Relaxed structures from a DFT study of Au on Al's site at the Al core of the 30° Shockley partial in AlSb (F-43m)

They can include metastable forms and reference structures, such as a clean host or a free molecule. Learned potentials proposed many of the starting structures, and made any amorphous part.

The defect in the dipole's cell (Al287AuSb288), relaxed in r2SCAN:
576
Lattice="23.3494 -21.4254 1.0394 22.1577 21.4254 -0.9375 0 0 17.4789" pbc="T T T"
Sb 13.61 10.243 -0.388
Al 16.151 11.129 -0.262
Al 31.29 11.145 -0.331
Sb 18.732 6.681 -0.203
Sb 26.308 6.668 -0.166
Al 21.262 7.561 -0.166
Al 28.821 7.561 -0.223
Sb 21.229 10.236 -0.189
Sb 28.786 10.232 -0.238
Al 23.754 11.121 -0.184
Sb 16.177 13.811 -0.242
Sb 23.753 13.797 -0.153
Al 18.714 14.702 -0.17
Al 26.271 14.688 -0.185
Sb 23.871 3.103 -0.072
Al 18.806 4.009 -0.126
Al 26.383 3.995 -0.093
Sb 18.777 17.382 -0.093
Sb 26.297 17.364 -0.107
Al 21.316 18.285 -0.06
Sb 14.124 -0.487 0.139
Sb 21.497 -0.454 0.075
Al 24.01 0.432 0.067
Al 16.581 0.456 0.057
Al 21.65 -3.125 0.194
Al 14.144 -3.169 0.299
Al 29.261 -3.131 0.282
Sb 31.903 -7.574 0.439
Al 11.684 -6.866 0.494
Al 34.437 -6.635 0.55
Sb 11.713 -4.236 0.503
Sb 34.451 -3.94 0.457
Sb 9.133 -7.626 0.637
Al 6.642 -3.151 0.764
Al 37.004 -3.073 0.893
Sb 6.696 -0.458 0.924
Al 4.247 0.485 1.03
Sb 44.845 -0.454 1.121
Al 42.328 0.449 1.157
Sb 37.146 -0.404 1.292
Sb 4.606 3.141 1.309
Al 7.174 4.011 1.389
Sb 7.234 6.689 1.495
Al 37.55 4.071 1.58
Sb 37.608 6.735 1.632
Al 9.787 7.544 1.707
Sb 12.441 3.072 1.829
Sb 35.045 3.248 1.783
Al 32.58 7.622 1.803
Sb 32.564 10.283 1.828
Al 12.342 11.163 1.774
Sb 14.911 6.679 1.877
Sb 17.428 10.245 1.936
Sb 10.438 -0.669 1.993
Al 14.971 4.003 1.96
Al 30.152 4.003 2.029
Sb 22.528 6.668 2.028
Sb 30.09 6.68 1.952
Al 17.448 7.567 1.966
Al 25.05 7.554 2.021
Sb 25.012 10.228 1.999
Al 19.961 11.131 1.99
Al 27.529 11.115 1.956
Sb 19.972 13.81 2.018
Sb 27.519 13.787 1.983
Al 22.501 14.701 2.038
Sb 20.082 3.111 2.083
Sb 27.649 3.103 2.099
Al 22.605 3.995 2.103
Sb 22.552 17.378 2.119
Al 25.076 18.284 2.101
Sb 32.708 -0.465 2.2
Al 27.801 0.431 2.243
Al 22.898 -17.395 2.331
Sb 17.742 -0.45 2.303
Sb 25.295 -0.463 2.26
Al 12.823 0.447 2.256
Al 20.253 0.444 2.264
Sb 20.371 -18.3 2.354
Sb 22.979 -14.719 2.426
Al 25.508 -13.828 2.444
Sb 22.927 -4.018 2.388
Al 17.882 -3.123 2.409
Al 25.449 -3.134 2.403
Al 17.96 -13.81 2.486
Sb 25.538 -11.151 2.481
Sb 17.97 -11.138 2.521
Al 20.487 -10.251 2.477
Al 28.072 -10.266 2.535
Sb 20.467 -7.578 2.465
Sb 28.066 -7.589 2.512
Al 15.42 -6.706 2.545
Al 22.987 -6.691 2.455
Sb 15.38 -4.031 2.498
Sb 30.558 -4.021 2.508
Al 30.599 -6.697 2.598
Al 10.399 -3.283 2.614
Al 33.084 -3.088 2.57
Al 35.033 0.712 2.61
Sb 33.163 -11.186 2.7
Al 12.933 -10.289 2.664
Sb 12.92 -7.625 2.703
Sb 35.713 -7.567 2.761
Al 7.872 -6.756 2.837
Sb 7.884 -4.092 2.898
Al 38.26 -6.702 2.972
Sb 38.317 -4.022 3.049
Al 8.162 0.459 2.993
Al 40.878 -3.143 3.144
Sb 3.059 -0.457 3.212
Sb 41.134 -0.472 3.35
Al 0.559 0.459 3.257
Al 38.637 0.407 3.421
Sb 8.5 3.083 3.558
Sb 38.79 3.104 3.711
Al 36.362 7.61 3.842
Al 11.078 3.91 3.945
Sb 11.073 6.613 3.922
Al 33.865 4.174 3.995
Sb 33.826 6.814 3.99
Al 13.609 7.55 4.038
Sb 13.61 10.244 3.984
Al 31.308 11.136 4.036
Al 28.835 7.566 4.143
Sb 28.796 10.239 4.13
Al 16.15 11.135 4.109
Sb 16.171 13.819 4.131
Sb 16.258 3.11 4.187
Sb 31.425 3.104 4.201
Al 18.795 3.998 4.246
Sb 18.725 6.672 4.166
Sb 26.321 6.669 4.205
Al 21.255 7.559 4.202
Sb 21.228 10.236 4.177
Al 23.753 11.126 4.184
Sb 23.762 13.805 4.211
Al 18.71 14.7 4.207
Al 26.283 14.699 4.181
Sb 23.882 3.106 4.3
Al 26.395 3.993 4.28
Sb 18.768 17.378 4.293
Sb 26.336 17.379 4.255
Al 21.304 18.282 4.318
Sb 21.552 -0.453 4.444
Al 24.06 0.437 4.445
Al 31.53 0.411 4.42
Sb 24.15 -18.29 4.51
Al 26.69 -17.386 4.536
Sb 29.03 -0.463 4.47
Al 16.415 0.448 4.454
Al 19.133 -17.398 4.564
Sb 26.773 -14.71 4.632
Al 21.724 -13.822 4.62
Sb 24.257 -7.581 4.649
Sb 19.154 -4.018 4.591
Sb 26.732 -4.025 4.61
Al 21.666 -3.125 4.567
Sb 13.883 -0.47 4.565
Sb 19.206 -14.719 4.653
Al 29.314 -13.826 4.708
Sb 21.746 -11.145 4.659
Sb 29.355 -11.143 4.733
Al 16.717 -10.255 4.719
Al 24.27 -10.256 4.663
Sb 16.697 -7.585 4.714
Al 19.209 -6.691 4.653
Al 26.786 -6.698 4.683
Al 14.1 -3.14 4.672
Al 29.259 -3.127 4.661
Sb 14.212 -11.16 4.815
Sb 31.915 -7.561 4.806
Sb 34.481 -3.911 4.812
Al 31.897 -10.256 4.858
Al 11.624 -6.695 4.87
Al 34.449 -6.617 4.909
Sb 11.591 -3.997 4.887
Sb 9.129 -7.619 5.007
Al 6.704 -3.152 5.125
Al 37.067 -3.102 5.242
Sb 6.968 -0.47 5.229
Al 35.122 0.714 5.231
Al 4.436 0.458 5.351
Sb 44.818 -0.461 5.529
Al 42.323 0.455 5.587
Sb 37.45 -0.472 5.651
Sb 4.632 3.129 5.663
Al 7.19 4.003 5.737
Al 37.608 4.089 5.924
Sb 7.245 6.686 5.851
Sb 37.628 6.75 6.005
Sb 35.123 3.235 6.123
Al 9.792 7.547 6.069
Al 12.341 11.174 6.142
Sb 12.4 3.046 6.22
Al 32.587 7.618 6.211
Sb 32.567 10.28 6.212
Al 14.947 3.977 6.338
Sb 14.898 6.66 6.25
Sb 30.093 6.681 6.324
Al 17.439 7.553 6.334
Sb 17.427 10.23 6.299
Al 27.526 11.113 6.322
Sb 20.085 3.113 6.449
Al 30.165 4.004 6.373
Sb 22.528 6.671 6.394
Al 25.048 7.555 6.383
Sb 25.008 10.229 6.365
Al 19.96 11.121 6.358
Sb 19.98 13.799 6.384
Sb 27.511 13.783 6.356
Al 22.507 14.696 6.403
Sb 27.662 3.104 6.473
Al 22.606 3.998 6.468
Sb 22.565 17.373 6.48
Al 25.088 18.287 6.456
Sb 17.767 -0.456 6.605
Sb 33.001 -0.379 6.558
Al 20.269 0.445 6.598
Sb 20.379 -18.292 6.735
Al 22.903 -17.386 6.708
Sb 25.317 -0.456 6.661
Al 27.832 0.434 6.664
Sb 22.983 -14.71 6.798
Al 25.51 -13.813 6.816
Sb 20.472 -7.57 6.843
Al 22.993 -6.685 6.83
Sb 15.381 -4.037 6.839
Sb 22.936 -4.012 6.766
Al 17.883 -3.127 6.763
Al 25.459 -3.128 6.781
Al 12.667 0.428 6.806
Al 17.978 -13.798 6.855
Sb 17.979 -11.128 6.897
Sb 25.546 -11.136 6.851
Al 20.495 -10.243 6.851
Al 28.08 -10.25 6.907
Sb 28.084 -7.569 6.881
Al 15.426 -6.71 6.9
Sb 30.599 -3.988 6.872
Al 33.131 -3.037 6.926
Al 12.934 -10.291 7
Sb 12.923 -7.629 6.997
Al 30.621 -6.671 6.965
Sb 33.165 -11.181 7.067
Sb 35.709 -7.553 7.131
Al 7.862 -6.76 7.21
Al 10.371 -3.277 7.188
Sb 7.859 -4.1 7.302
Al 38.259 -6.7 7.354
Sb 38.311 -4.017 7.446
Al 40.869 -3.132 7.528
Sb 3.13 -0.454 7.508
Al 7.997 0.486 7.547
Al 0.636 0.463 7.58
Sb 10.368 -0.66 7.804
Sb 41.078 -0.454 7.775
Al 38.585 0.499 7.878
Sb 8.458 3.113 7.947
Sb 38.793 3.168 8.105
Al 36.367 7.624 8.212
Al 11.053 3.924 8.326
Sb 11.062 6.622 8.294
Sb 13.609 10.245 8.349
Al 33.895 4.038 8.357
Sb 33.866 6.718 8.359
Al 13.602 7.551 8.406
Al 31.286 11.153 8.394
Sb 18.73 6.682 8.535
Al 28.822 7.557 8.51
Sb 21.227 10.238 8.549
Sb 28.786 10.23 8.496
Al 16.155 11.118 8.473
Sb 16.186 13.796 8.489
Sb 16.278 3.112 8.553
Sb 31.415 3.138 8.577
Al 18.802 4.011 8.612
Al 26.388 3.995 8.643
Sb 26.308 6.669 8.572
Al 21.259 7.563 8.571
Al 23.752 11.124 8.554
Sb 23.751 13.8 8.585
Al 18.722 14.692 8.57
Al 26.269 14.691 8.553
Sb 18.793 17.369 8.65
Sb 26.294 17.366 8.631
Sb 23.875 3.105 8.667
Al 21.331 18.281 8.683
Sb 21.508 -0.45 8.819
Sb 29.205 -0.439 8.837
Al 24.025 0.434 8.817
Al 16.575 0.456 8.795
Al 31.742 0.491 8.771
Sb 24.172 -18.287 8.874
Al 19.153 -17.384 8.947
Al 26.708 -17.385 8.894
Al 21.654 -3.121 8.936
Sb 14.119 -0.488 8.877
Sb 19.217 -14.706 9.028
Sb 26.782 -14.709 8.993
Al 21.734 -13.813 8.994
Sb 21.758 -11.137 9.03
Al 24.282 -10.246 9.034
Sb 24.274 -7.569 9.018
Al 19.198 -6.684 9.024
Sb 19.139 -4.01 8.962
Sb 26.763 -4.004 8.98
Al 14.142 -3.169 9.037
Al 29.3 -3.113 9.032
Al 29.324 -13.833 9.071
Sb 29.359 -11.147 9.101
Al 16.709 -10.249 9.091
Sb 16.682 -7.577 9.087
Al 26.804 -6.681 9.052
Sb 14.192 -11.132 9.186
Al 31.898 -10.255 9.228
Sb 31.914 -7.558 9.178
Al 11.682 -6.864 9.23
Sb 11.71 -4.235 9.241
Sb 34.465 -3.901 9.194
Al 34.445 -6.61 9.284
Sb 9.13 -7.62 9.37
Al 6.639 -3.148 9.503
Al 37.036 -3.082 9.63
Sb 6.693 -0.456 9.663
Al 4.244 0.487 9.77
Sb 44.927 -0.465 9.87
Al 42.438 0.452 9.912
Sb 37.267 -0.411 10.02
Sb 4.603 3.143 10.047
Al 7.173 4.01 10.128
Sb 7.233 6.689 10.234
Al 37.611 4.112 10.338
Sb 37.632 6.768 10.38
Al 9.786 7.543 10.445
Al 32.572 7.649 10.519
Al 12.339 11.165 10.51
Sb 12.439 3.072 10.567
Sb 35.111 3.287 10.589
Sb 14.91 6.679 10.615
Sb 32.559 10.304 10.554
Sb 10.434 -0.668 10.73
Al 14.968 4.003 10.699
Sb 30.091 6.685 10.686
Al 17.447 7.566 10.706
Sb 17.428 10.243 10.677
Sb 25.01 10.231 10.736
Al 19.961 11.127 10.732
Al 27.528 11.117 10.69
Sb 27.517 13.788 10.72
Sb 20.079 3.114 10.819
Sb 27.652 3.105 10.832
Al 22.601 3.999 10.837
Al 30.151 4.008 10.77
Sb 22.525 6.672 10.765
Al 25.046 7.557 10.756
Sb 19.975 13.805 10.762
Al 22.502 14.697 10.781
Al 25.08 18.282 10.845
Sb 22.556 17.374 10.866
Sb 25.343 -0.453 10.996
Sb 17.737 -0.449 11.039
Al 12.82 0.446 10.994
Al 20.246 0.446 10.998
Al 27.868 0.436 10.99
Sb 20.405 -18.294 11.106
Al 22.922 -17.386 11.077
Sb 22.941 -4.008 11.126
Al 17.881 -3.121 11.147
Al 25.465 -3.124 11.142
Sb 32.924 -0.389 11.096
Sb 22.993 -14.71 11.168
Al 17.984 -13.79 11.229
Al 25.52 -13.818 11.185
Sb 25.55 -11.139 11.221
Al 20.499 -10.239 11.217
Sb 20.476 -7.567 11.205
Al 22.997 -6.681 11.194
Sb 15.379 -4.028 11.236
Sb 17.982 -11.122 11.263
Al 28.083 -10.251 11.275
Sb 28.084 -7.57 11.252
Al 15.421 -6.702 11.284
Al 30.62 -6.672 11.34
Sb 30.602 -3.987 11.256
Al 33.143 -3.062 11.348
Sb 33.162 -11.186 11.438
Al 12.933 -10.28 11.401
Sb 12.92 -7.618 11.441
Al 10.397 -3.283 11.352
Sb 35.709 -7.564 11.498
Al 35.312 0.775 11.474
Al 7.87 -6.753 11.573
Sb 7.882 -4.09 11.636
Al 38.267 -6.732 11.701
Al 8.158 0.458 11.734
Sb 38.333 -4.061 11.773
Al 40.89 -3.161 11.883
Sb 3.078 -0.461 11.965
Al 0.584 0.458 12.021
Sb 41.226 -0.496 12.078
Al 38.761 0.41 12.109
Sb 8.499 3.083 12.297
Sb 38.815 3.101 12.465
Al 36.365 7.629 12.583
Al 11.077 3.909 12.684
Al 33.804 4.264 12.707
Sb 11.072 6.612 12.661
Sb 33.812 6.887 12.711
Sb 13.608 10.242 12.72
Al 13.608 7.548 12.776
Al 31.304 11.145 12.77
Sb 16.258 3.112 12.925
Sb 31.403 3.128 12.948
Sb 18.724 6.674 12.907
Sb 26.317 6.673 12.938
Al 21.255 7.559 12.943
Al 28.829 7.573 12.876
Sb 21.229 10.235 12.919
Sb 28.793 10.244 12.865
Al 16.148 11.13 12.852
Al 23.754 11.125 12.925
Sb 16.168 13.814 12.875
Al 18.709 14.693 12.95
Al 26.285 14.697 12.922
Sb 23.876 3.108 13.031
Al 18.794 4 12.985
Al 26.387 3.998 13.009
Sb 23.763 13.803 12.954
Sb 18.767 17.37 13.041
Sb 26.339 17.377 12.999
Al 21.303 18.278 13.064
Sb 21.546 -0.452 13.17
Sb 29.1 -0.443 13.222
Al 16.412 0.449 13.191
Al 24.053 0.439 13.159
Sb 24.159 -18.29 13.259
Al 19.152 -17.395 13.312
Al 26.696 -17.387 13.281
Sb 19.155 -4.015 13.328
Sb 26.747 -4.014 13.348
Al 21.667 -3.123 13.301
Sb 13.881 -0.469 13.303
Al 31.621 0.447 13.281
Sb 19.215 -14.715 13.397
Sb 26.774 -14.712 13.374
Al 21.732 -13.818 13.362
Al 29.314 -13.828 13.448
Sb 21.751 -11.141 13.399
Al 24.276 -10.251 13.402
Sb 24.263 -7.575 13.387
Al 19.212 -6.687 13.391
Al 26.793 -6.69 13.422
Al 14.1 -3.139 13.411
Al 29.276 -3.114 13.407
Sb 29.352 -11.147 13.473
Al 16.721 -10.246 13.459
Sb 16.699 -7.577 13.453
Sb 31.906 -7.573 13.549
Sb 14.214 -11.143 13.554
Al 31.893 -10.264 13.598
Al 11.624 -6.692 13.609
Sb 11.59 -3.995 13.625
Sb 34.459 -3.944 13.59
Sb 9.127 -7.613 13.743
Al 34.438 -6.64 13.658
Al 6.706 -3.155 13.868
Al 37.045 -3.184 13.947
Sb 6.973 -0.473 13.975
Au 35.079 0.731 13.999
Al 4.443 0.454 14.104
Sb 37.378 -0.54 14.164
Sb 44.816 -0.465 14.283
Al 42.317 0.447 14.346
Sb 4.635 3.126 14.408
Al 7.192 4.001 14.479
Al 37.538 4.076 14.643
Sb 7.244 6.682 14.592
Sb 37.617 6.741 14.739
Sb 35.022 3.297 14.788
Al 9.791 7.543 14.809
Al 32.571 7.643 14.948
Al 12.34 11.161 14.882
Sb 12.401 3.047 14.96
Sb 14.898 6.661 14.99
Sb 17.425 10.234 15.045
Sb 32.56 10.299 14.951
Al 14.948 3.978 15.078
Al 30.133 4.025 15.114
Sb 22.529 6.671 15.134
Sb 30.08 6.698 15.06
Al 17.439 7.555 15.077
Al 25.05 7.554 15.123
Sb 25.01 10.227 15.106
Al 19.96 11.121 15.101
Al 27.528 11.111 15.063
Sb 19.978 13.799 15.128
Sb 27.513 13.782 15.097
Al 22.506 14.695 15.146
Sb 20.085 3.114 15.187
Sb 27.637 3.107 15.204
Al 22.606 3.998 15.206
Sb 22.564 17.372 15.224
Al 25.088 18.284 15.199
Sb 17.766 -0.455 15.341
Al 20.268 0.445 15.33
Sb 25.28 -0.462 15.375
Sb 33.031 -0.404 15.432
Al 27.781 0.434 15.362
Sb 20.379 -18.3 15.486
Al 22.903 -17.392 15.455
Sb 22.979 -14.716 15.541
Sb 22.929 -4.017 15.501
Al 17.883 -3.126 15.501
Al 25.451 -3.132 15.512
Al 12.671 0.429 15.547
Al 17.967 -13.801 15.592
Al 25.506 -13.82 15.557
Sb 17.974 -11.13 15.635
Sb 25.539 -11.144 15.591
Al 28.072 -10.261 15.647
Al 20.491 -10.247 15.59
Sb 20.468 -7.574 15.58
Sb 28.07 -7.585 15.622
Al 15.426 -6.708 15.639
Al 22.989 -6.69 15.567
Sb 15.381 -4.035 15.578
Sb 30.579 -4.015 15.618
Al 12.931 -10.286 15.74
Sb 12.923 -7.625 15.737
Al 30.604 -6.69 15.708
Al 33.098 -3.048 15.703
Sb 33.163 -11.188 15.807
Sb 35.705 -7.571 15.875
Al 10.374 -3.278 15.929
Al 7.866 -6.765 15.954
Sb 7.863 -4.105 16.044
Al 38.248 -6.702 16.094
Sb 38.288 -4.018 16.188
Al 40.842 -3.134 16.261
Sb 3.12 -0.456 16.257
Al 0.621 0.457 16.336
Al 8.003 0.485 16.29
Sb 10.372 -0.661 16.547
Sb 40.938 -0.445 16.471
Al 38.387 0.479 16.543
Sb 8.462 3.113 16.689
Sb 38.729 3.139 16.818
Al 36.35 7.613 16.946
Sb 11.063 6.622 17.035
Al 11.055 3.924 17.067
Al 33.834 4.052 17.055
Sb 33.84 6.728 17.091
Al 13.604 7.55 17.148
Sb 16.28 3.112 17.293
Sb 31.365 3.123 17.301
Al 31.555 0.452 17.443
Sb 29.059 -0.464 17.548
Sb 24.17 -18.293 17.619
Al 26.707 -17.39 17.637
Al 19.102 -17.406 17.675
Sb 26.778 -14.715 17.734
Al 21.714 -13.829 17.732
Sb 19.135 -4.014 17.7
Sb 26.733 -4.025 17.717
Sb 19.193 -14.725 17.763
Al 29.321 -13.84 17.811
Sb 21.744 -11.151 17.769
Sb 29.353 -11.156 17.841
Al 16.702 -10.255 17.829
Al 24.268 -10.26 17.774
Sb 16.679 -7.582 17.826
Sb 24.257 -7.584 17.758
Al 19.194 -6.689 17.763
Al 26.785 -6.699 17.791
Sb 14.186 -11.14 17.924
Al 31.893 -10.266 17.968
